| formula | space group | case | functional | remark | lowest stable charge state q [e] |
|---|---|---|---|---|---|
| α-quartz SiO2 | P3221 | interstitial C | r²SCAN with HSE06 band edges | a lower state may be missing | -2 |
| cubic yttria | - | interstitial copper (Cu<sub>i</sub>) | hybrid DFT (HSE06) | a lower state may be missing; the guest may have taken a host atom's site; the carriers may be the host's own; a charge may not be stable; a further charge may be stable; this method missed its lab check | -1 |
| monoclinic HfO2 | P21/c | S on O's site, on the 4e site with 3 Hf + 1 O neighbours at a mean 2.19 Å | r²SCAN with HSE06 band edges | a further charge may be stable; a charge may not be stable | -2 |
| monoclinic Al<sub>7</sub>BN<sub>8</sub> | Cm, no. 8 | ruthenium on the boron site (RuB), ordered alloy | r²SCAN with HSE06 band edges | - | -2 |
| rhombohedral LN | R3c, no. 161 | zinc on the niobium site (ZnNb) | DD-RSH-CAM | a further charge may be stable | -3 |
| rhombohedral indium gallium zinc oxide | R3m, no. 160 | rhenium on the zinc site (ReZn) | r²SCAN with HSE06 band edges | a lower state may be missing; a further charge may be stable | 1 |
| cubic aluminum antimonide | F-43m, no. 216 | chlorine on the antimony site (ClSb) | DD-RSH-CAM | a charge may not be stable | -2 |
| beta-silicon carbide | - | copper on the silicon site (CuSi) | r²SCAN with HSE06 band edges | a charge may not be stable; a further charge may be stable; this method missed its lab check | -2 |
| rocksalt magnesia | - | interstitial manganese (Mn<sub>i</sub>) | hybrid DFT (HSE06) | a lower state may be missing; this method missed its lab check | 0.00 |
| zincblende aluminum arsenide | F-43m, no. 216 | interstitial tantalum (Ta<sub>i</sub>) | DD-RSH-CAM | a lower state may be missing; a charge may not be stable; this method missed its lab check | -1 |
| zincblende zinc sulphide | F-43m, no. 216 | arsenic on the sulfur site (AsS) | hybrid DFT (HSE06) | not checked against measurements | -1 |
| 2H-tungsten disulphide | - | yttrium on the tungsten site (YW) | r²SCAN+rVV10 with HSE06 band edges | a charge may not be stable; this method missed its lab check | -3 |
| monoclinic ZrO2 | P21/c | N on O's site, on the 4e site with 3 Zr + 1 O neighbours at a mean 2.21 Å | r²SCAN with HSE06 band edges | a further charge may be stable; this method missed its lab check | -1 |
| corundum (aluminum oxide) | - | gadolinium on the aluminum site (GdAl) | hybrid DFT (HSE06) | - | 0.00 |
| diamond cubic silicon | Fd-3m, no. 227 | interstitial manganese (Mn<sub>i</sub>) | r²SCAN with HSE06 band edges | a lower state may be missing | 0.00 |
| rhombohedral PZT 50/50 | R3m, no. 160 | interstitial copper (Cu<sub>i</sub>) | r²SCAN with HSE06 band edges | a lower state may be missing; a charge may not be stable; a further charge may be stable | -1 |
| zincblende gallium antimonide | - | interstitial molybdenum (Mo<sub>i</sub>) | r²SCAN+rVV10 with HSE06 band edges | a lower state may be missing | 0.00 |
| α-germanium monotelluride | - | rhenium on the germanium site (ReGe) | r²SCAN+rVV10 with HSE06 band edges | this method missed its lab check | -1 |
| hexagonal lanthana | - | bromine on the oxygen site (BrO), site 1a, local environment La: 6, O: 6, mean bond length at the site 2.94 Å | r²SCAN with HSE06 band edges | a further charge may be stable; this method missed its lab check | 0.00 |
| rhombohedral BTO | R3m, no. 160 | interstitial chromium (Cr<sub>i</sub>) | r²SCAN with HSE06 band edges | a lower state may be missing; a further charge may be stable | 1 |
| YAG (Y3Al5O12) | Ia-3d | B on Y's site | r²SCAN with HSE06 band edges | the carriers may be the host's own; a charge may not be stable; a further charge may be stable | -2 |
| 2H-molybdenum ditelluride | - | silicon on the molybdenum site (SiMo) | DD-RSH-CAM | a charge may not be stable | -2 |
| zincblende zinc telluride | - | yttrium on the zinc site (YZn) | r²SCAN+rVV10 with HSE06 band edges | this method missed its lab check | -1 |
| orthorhombic disilicon dinitride oxide | Cmc2<sub>1</sub>, no. 36 | zirconium on the silicon site (ZrSi) | DD-RSH-CAM | the carriers may be the host's own; a charge may not be stable | -3 |